| formula | symmetry | system | theory | remark | result |
|---|---|---|---|---|---|
| rutile TiO2 | P42/mnm | strained +3% in shear between [001] and [100] | PET-MAD-S 1.6 (machine-learned potential) | - | E_strain 3.585 meV/atom; shearing stress 3.657 GPa |
| Nb4S3Se5 | P3m1 | -3% biaxial strain in the (0001) plane | GFN1-xTB (tight binding) | - | E_strain 11.22 meV/atom; average in-plane stress (σ_xx + σ_yy)/2 (tensile > 0) -3.928 GPa |
| Al6N5P | Cm | -3% isotropic strain within the (001) plane | PBE | - | E_strain 21.74 meV/atom; average in-plane stress (σ_xx + σ_yy)/2 (tensile > 0) -9.931 GPa |
| CdPbSSe | R3m | -1% biaxial strain in the (10-10) plane | PBEsol | - | E_strain 1.615 meV/atom; average in-plane stress (σ_xx + σ_yy)/2 (tensile > 0) -0.993 GPa |
| KNaNb2O6 | R3m | strained +1.2% in shear between [0001] and [1-100] | MACE-MPA-0 (machine-learned potential) | - | E_strain -0.005 meV/atom; shearing stress 0.023 GPa |
| trigonal Te | P3121 | under biaxial strain of +1.5% in the (10-10) plane, other dimensions fixed | PBE | - | E_strain 2.934 meV/atom; average in-plane stress (σ_xx + σ_yy)/2 (tensile > 0) 0.878 GPa |
| SnGeO4 | Cmmm | -1.5% biaxial strain in the (010) plane | rigid-ion Morse (force field) | - | E_strain 10.19 meV/atom; average in-plane stress (σ_xx + σ_yy)/2 (tensile > 0) -10.58 GPa |
| alpha-cristobalite GeO2 | P41212 | +0.8% isotropic strain within the (110) plane | PBEsol | - | E_strain 0.026 meV/atom; average in-plane stress (σ_xx + σ_yy)/2 (tensile > 0) 0.333 GPa |
| ordered InP0.25As0.75 | R3m | +3% isotropic strain within the (0001) plane | PBEsol | - | E_strain 17.21 meV/atom; average in-plane stress (σ_xx + σ_yy)/2 (tensile > 0) 3.232 GPa |
| CuI | P4/nmm | -1% uniaxial strain along [110] | PBE+D3(BJ) | - | E_strain 0.019 meV/atom; uniaxial tensile stress (negative in compression) -0.032 GPa |
| CSi3 | R3m | +2.4% isotropic strain within the (0001) plane | PBE | doubtful | E_strain 7.249 meV/atom |
| gamma-Ge3N4 | Fd-3m | -1.5% uniaxial strain along [001] | PBEsol | - | E_strain 2.207 meV/atom; uniaxial tensile stress (negative in compression) -4.350 GPa |
| Sr2MoCrO6 | P4/mmm | under biaxial strain of +2% in the (001) plane, other dimensions fixed | LDA | not the ground state; doubtful | E_strain 12.15 meV/atom |
| SnO | Pmn21 | under uniaxial strain of +1% in the [001] direction, other dimensions fixed | PBEsol+D3(BJ) | doubtful: it relaxed to a cell whose proportions differ from the given one's by over 8% | E_strain 0.283 meV/atom; uniaxial tensile stress (negative in compression) 0.503 GPa |
| Mg2Cd2SeTe3 | Cm | uniaxially strained by -0.8% along [001] | PET-OMAD-S+D3(BJ) (machine-learned potential) | - | E_strain 0.193 meV/atom; uniaxial tensile stress (negative in compression) -0.251 GPa |
| InGa2Al5N8 | P-42m | -1.5% biaxial strain in the (001) plane | PBE | - | E_strain 4.269 meV/atom; average in-plane stress (σ_xx + σ_yy)/2 (tensile > 0) -3.913 GPa |
| antifluorite Rb2S | Fm-3m | -2% isotropic strain within the (001) plane | PBEsol | - | E_strain 3.857 meV/atom; average in-plane stress (σ_xx + σ_yy)/2 (tensile > 0) -0.840 GPa |
| ordered Ge1.5Si1.5N4 | C2 | +2.4% isotropic strain within the (010) plane | PET-OMat-S (machine-learned potential) | - | E_strain 12.33 meV/atom; average in-plane stress (σ_xx + σ_yy)/2 (tensile > 0) 7.605 GPa |
| Li2MgMn3O8 | R-3m | +1.2% uniaxial strain along [0001] | PET-OMat-S (machine-learned potential) | - | E_strain 0.695 meV/atom; uniaxial tensile stress (negative in compression) 1.806 GPa |
| ordered Ge0.625Sn0.375 | P3m1 | -1% isotropic strain within the (11-20) plane | PET-OMat-S (machine-learned potential) | - | E_strain 1.784 meV/atom; average in-plane stress (σ_xx + σ_yy)/2 (tensile > 0) -1.022 GPa |
| CaCO3 | Pnma | +1.6% isotropic strain within the (001) plane | r2SCAN | - | E_strain 1.571 meV/atom; average in-plane stress (σ_xx + σ_yy)/2 (tensile > 0) 1.409 GPa |
| WMoSeTe3 | P3m1 | -1% isotropic strain within the (0001) plane | rev-vdW-DF2 | - | E_strain 2.659 meV/atom; average in-plane stress (σ_xx + σ_yy)/2 (tensile > 0) -1.728 GPa |
| ordered Mo0.25W0.75Te2 | Imm2 | uniaxially strained by -0.75% along [001] | rev-vdW-DF2 | - | E_strain 0.588 meV/atom; uniaxial tensile stress (negative in compression) -0.953 GPa |
| CdZnSSe | P3m1 | -1% isotropic strain within the (0001) plane | PET-OMat-S (machine-learned potential) | - | E_strain 1.432 meV/atom; average in-plane stress (σ_xx + σ_yy)/2 (tensile > 0) -0.928 GPa |